First-principles data

Task: estimate the harmonic transition-state theory on r²SCAN+rVV10//rev-vdW-DF2 result for the bond-breaking step N2H4* → NH2NH* + hydrogen adatom on molybdenum (321) with a preadsorbed NH density of 12.6 nm⁻² (slab area 1.11 × 10⁻¹⁴ cm² per cell) (remark: the same calculation in rev-vdW-DF2 missed its lab check on clean surfaces' barriers; any barrier to entering the layer is left out).
Answer: log10 of the reactive uptake coefficient at 300 °C, excluding site blocking by the layer 0.0